{"formula": "Si-O bond cleavage of the Si(C2H5)(CH3)2-OSiH3 cluster for a silylated oxide or low-k film, via acid hydrolysis by H3O⁺ in water", "case": "3 extra explicit H2O, [etchant] = 1 M, direct route, no adduct", "xc": "ωB97M-V/C-PCM//B3LYP-D4", "remark": "this method missed its lab check; probably too high, as the hydronium must stay beside the bond", "Gibbs free energy of the reactant complex relative to the separated reactants at 25 °C [kJ/mol]": 39.3, "relative free energy of the TS (Si-O formation, Si-O cleavage and 2 H transfers, separated reactants = 0, 25 °C) [kJ/mol]": 103.7, "Gibbs free energy change from the separated reactants to the product complex at 25 °C [kJ/mol]": 53.9}
{"formula": "oxygen vacancy near the interface between HfO2 and In-terminated InP(001)", "case": "3.3 Å into the amorphous HfO2 from interface 1, the upper cation-terminated (001) face of InP against HfO2, at a site bonded to 4 Hf", "xc": "TASK", "remark": "one site in one model; not converged with the cell's size; a lower structure may be missing; the same calculation in HSE06 missed its lab check", "effective U for charge state +1 [eV]": -3.10}
{"formula": "hydroxylated α-Al2O3(0001) surface with 15.3 bridging OH groups per nm²", "case": "band of the bend of CH bonded to two C and Ru (mixed with the C-C stretch of CH bonded to two C and Ru; the 3rd highest in wavenumber of 5 such; 3 modes per cell) at the reacting site after the step O-H* + Ru(EtCp)2 → O-Ru(EtCp)* + EtCpH, computational cell 1.4 nm² in area", "xc": "r²SCAN+rVV10", "remark": "such values missed their lab check in r2SCAN+rVV10; the product may have lower forms", "min. harmonic freq. in the band [cm^-1]": 1019, "harmonic frequency ω of the band's highest-frequency mode [cm^-1]": 1055, "harmonic vibrational wavenumber for light polarised along the surface normal [cm^-1]": 1042, "harmonic IR band position for light polarized parallel to the surface [cm^-1]": 1028}
{"formula": "bare rutile TiO2(110)", "case": "reaction AlMe3 → AlMe2* + Me* (dissociative adsorption), 1.15 nm² cell", "xc": "r²SCAN+rVV10", "remark": "sensitive to the slab's thickness", "zero-point energy correction to the activation energy from the adsorbed state [eV]": -0.01, "zero-point correction to E_TS, with the separated reactants as the zero of energy [eV]": 0.01, "change in zero-point energy on adsorption, before reaction [eV]": 0.02}
{"formula": "amorphous InGaZnO_x (In/Ga/Zn molar ratio 3/1/2)", "case": "In atom (bonded to 6 O; 3.90 Å from the defect) at an O vacancy holding one H (charge +1; as H on metal; the missing O was bonded to 3 In and 1 Ga; nearest metals Ga at 1.9 Å, In at 2.2 Å, In at 2.3 Å, In at 2.7 Å and Zn at 3.0 Å)", "xc": "r2SCAN", "remark": "such values missed their lab check, which had only other elements; a learned potential made the glass", "¹¹⁵In quadrupolar coupling constant C_Q [MHz]": -309, "asymmetry η_Q of the quadrupole coupling tensor": 0.50}
{"formula": "amorphous InGaZnO_x (In/Ga/Zn molar ratio 1/4/1)", "case": "O atom (bonded to 1 In and 2 Ga at 1.84 to 2.14 Å), sample 4, generated by quenching, no defect introduced", "xc": "HSE06 on r²SCAN geometries", "remark": "such values missed their lab check; a learned potential made the glass", "¹⁷O QCC (C_Q) [MHz]": 3.39}
{"formula": "Cl adsorbed on free-standing single-layer SnO", "xc": "rev-vdW-DF2", "remark": "one charge is never the lowest in HSE06 (negative U); such values missed their lab check", "(0/+1) level relative to the valence band maximum [eV]": 1.20, "(0/+1) level's depth below the conduction band minimum [eV]": 1.85, "position of the +1/0 defect transition level relative to E_vac [eV]": -4.38, "(−1/0) level relative to the valence band maximum [eV]": 0.82, "(−1/0) level's depth below the conduction band minimum [eV]": 2.22, "position of the 0/-1 defect transition level relative to E_vac [eV]": -4.76}
{"formula": "wet-etch step in which aqueous HF2⁻ breaks the Hf-O bond of the HfO2 cluster model HfF3-OHf(OH)3", "case": "3 extra explicit H2O, [etchant] = 1 M, incoming ligand coordinates to the metal first", "xc": "PBE0-D3(BJ)/SMD//B3LYP-D4", "remark": "this method missed its lab check; the change with temperature is unreliable; the metal has fewer neighbors than in many solids, so may react far more easily than its film; the metal may hold too few waters; ωB97M-V's barriers on metals are below measured ones; forms with a further bridge, which can be much lower, were left out", "log10 of the reaction rate per bond in 1/s from the Eyring equation at 80 °C with 1 M etchant": 3.8}
{"formula": "Si dangling bond (backed by three N) after H addition, near the interface of Si3N4 on the polar faces of GaN", "case": "N-face (000-1) GaN/a-Si3N4 interface 2, 5.1 Å into the Si3N4", "xc": "HSE06", "remark": "one site in one model; a lower structure may be missing; a form with H as a separate proton is probably lower; not checked against measurements", "E_bind(H) referenced to H interstitial 1.8 Å deep in a-Si3N4, E_F = E_V of GaN, positive for binding [eV]": -3.41}
{"formula": "GeSe2 with an amorphous structure", "case": "one He atom, lowest-energy solute site in one amorphous cell, centred 3.35 Å from the nearest atom of the solute-free host, minimum solute–host separation r(He–Se) = 3.37 Å", "xc": "r²SCAN+rVV10", "remark": "not checked against measurements; a learned potential made the glass", "incorporation energy relative to the isolated gas species (negative if bound) [eV]": -0.02, "vibrational zero-point contribution to the solution energy E_sol [eV]": 0.02}
{"formula": "wet-etch step in which aqueous H2PO4⁻ breaks the Si-N bond of the SiCN cluster model Si(CH3)(NH2)2-NHSiH3", "case": "3 additional explicit water molecules, 1 M etchant, associative mechanism", "xc": "r²SCAN-D4/SMD//B3LYP-D4", "remark": "this method missed its lab check", "Gibbs free energy of the reactant complex relative to the separated reactants at 25 °C [kJ/mol]": 3.7, "G(TS1) − G(separated reactants) for Si–O formation at 25 °C [kJ/mol]": 23.0, "relative free energy ΔG of the adduct IM1 at 25 °C (separated reactants taken as zero) [kJ/mol]": -19.5, "Gibbs free energy of the second transition state (H transfer) relative to the separated reactants at 25 °C [kJ/mol]": -5.1, "ΔG of the second intermediate vs. separated reactants (adduct, 25 °C) [kJ/mol]": -14.9, "Gibbs free energy of TS3 (Si-N bond cleavage) relative to the separated reactants at 25 °C [kJ/mol]": 1.6}
{"formula": "gas-phase DEA pathway from Fe(CO)3(PF3) to the fragment anion PF3⁻ and its neutral counterpart Fe(CO)3", "xc": "B2GP-PLYP-D3(BJ)//ωB97X-D3(BJ)", "remark": "not checked against measurements; a ground state's spin is unsure; spin-contaminated", "E_th (thermochemical, 0 K) [eV]": 2.19}